We ran DFT-r2SCAN on a complex of H in an interstitial position and a missing O atom in low quartz (SiO2) (charge -1) and found that its Bader effective charge of an individual Si atom at a distance of 1.1 Å from the defect center is 2.79 e, its Bader effective charge of an individual Si atom at a distance of 2.1 Å from the defect center is 2.01 e, its Bader effective charge of an individual O atom at a distance of 2.2 Å from the defect center is -1.61 e, its Bader effective charge of an individual O atom at a distance of 2.3 Å from the defect center is -1.61 e, its average net Bader charge of 2 oxygen atoms at a distance of 2.7 Å from the defect centre is -1.62 e and its Bader effective charge of an individual O atom at a distance of 3.0 Å from the defect center is -1.62 e.
We ran r²SCAN on r²SCAN+rVV10 geometries on a surface Si atom (bonded to 3 Si, and to N of the adsorbate; 1.8 Å below the adsorbate-free surface's top heavy atom; one of 2 alike) beside reacted Sn(NMe2)4 (split into C4H12Cl2N2Sn (with Cl2 from the slab, with no bond to the surface) and 2 × C2H6N (on Si)) on (2×1)-reconstructed Si(100) surface with each dimer atom capped by one Cl (coverage 0.85 per nm²) (remark: other products may be lower) and found that its Bader effective charge of silicon in the ground state is 1.04 e, its net Bader charge of the core-ionized silicon atom, core-hole charge included is -0.16 e and its spread of initial-state Si 2p3/2 binding-energy shifts over like sites (maximum minus minimum) is 0.30 eV.